Calculated properties

With r²SCAN, we obtain for RbBe2(BO3)F2 in R32 a ⟨V_Bader⟩(Rb) of 26.2 Å3, a ⟨V_Bader⟩(Be) of 1.3 Å3, a ⟨V_Bader⟩(B) of 1.7 Å3, a ⟨V_Bader⟩(O) of 15.3 Å3 and a ⟨V_Bader⟩(F) of 17.1 Å3.
With r²SCAN, we obtain for monoclinic Au2 Ca2 Mg1 in C2/m a ⟨V_Bader⟩(Ca) of 15.6 Å3, a ⟨V_Bader⟩(Mg) of 8.3 Å3 and a ⟨V_Bader⟩(Au) of 42.1 Å3.
With r²SCAN+rVV10, we obtain for orthorhombic At5 Ba2 Cs1 in Immm a ⟨V_Bader⟩(Cs) of 44.8 Å3, a ⟨V_Bader⟩(Ba) of 29.7 Å3 and a ⟨V_Bader⟩(At) of 60.2 Å3.
With r²SCAN+rVV10, we obtain for K2LiMgCl5 in Cmc21 a ⟨V_Bader⟩(K) of 20.4 Å3, a ⟨V_Bader⟩(Li) of 3.6 Å3, a ⟨V_Bader⟩(Mg) of 5.7 Å3 and a ⟨V_Bader⟩(Cl) of 33.5 Å3.
With r²SCAN+rVV10, we obtain for LaBr3 in Cmcm a ⟨V_Bader⟩(La) of 21.0 Å3 and a ⟨V_Bader⟩(Br) of 33.9 Å3.
With r²SCAN, we obtain for Zr6CoP2 in P-62m a ⟨V_Bader⟩(Zr) of 16.6 Å3, a ⟨V_Bader⟩(Co) of 20.2 Å3 and a ⟨V_Bader⟩(P) of 23.4 Å3.
With r²SCAN+rVV10, we obtain for monoclinic Sb4 Sr3 Zn2 in C2/m a ⟨V_Bader⟩(Sr) of 20.4 Å3, a ⟨V_Bader⟩(Zn) of 18.4 Å3 and a ⟨V_Bader⟩(Sb) of 42.1 Å3.
Calculations on monoclinic Ag3 Fe1 O8 V2 in C2/c with r²SCAN+U yield a ⟨V_Bader⟩(Ag) of 18.3 Å3, a ⟨V_Bader⟩(Fe) of 7.5 Å3, a ⟨V_Bader⟩(V) of 7.2 Å3 and a ⟨V_Bader⟩(O) of 12.9 Å3.